Task: estimate the PBE0-D3(BJ)/SMD//B3LYP-D4 result for Si-O bond scission in Si(OH)₃-OAl(OH)₂(H₂O) (Al silicate cluster model) by aqueous F⁻ (3 further explicit waters, etchant at 1 mol/L, associative path) (remark: this method missed its lab check; the metal has fewer neighbors than in many solids, so may react far more easily than its film; the metal may hold too few waters; forms with a further bridge, which can be much lower, were left out).
Answer: Gibbs energy barrier at 25 °C (largest rise from the reactants or any minimum reached first) 75.2 kJ/mol and log10 of the Eyring rate per bond in s⁻¹ (25 °C, 1 mol/L of etchant) -0.4

Task: estimate the r²SCAN-D4/SMD//B3LYP-D4 result for the aqueous cleavage of the Si-O bond of Si(OH)3-OAs(OH)2 (a cluster model of arsenic-doped oxide) by water (helped by H3PO4) (3 further explicit waters, etchant at 1 mol/L, associative path) (remark: this method missed its lab check).
Answer: Gibbs energy barrier at 25 °C (largest rise from the reactants or any minimum reached first) 62.3 kJ/mol and log10 of the Eyring rate per bond in s⁻¹ (25 °C, 1 mol/L of etchant) 1.9